Crystal & Space group & Case & Method & Result \\
\hline
monoclinic RbPt$_{2}$Se$_{2}$S & C2/m & - & PET-OMat-S+D3(BJ) (machine-learned potential) & bulk modulus 32 GPa \\
La2InBi5 & Cmmm & Pb substituting for In, 1 in 4 & DFT-PBEsol & D(E) averaged from about 0.4 eV below to about 0.4 eV above E$_{F}$ 0.576 states/eV per atom \\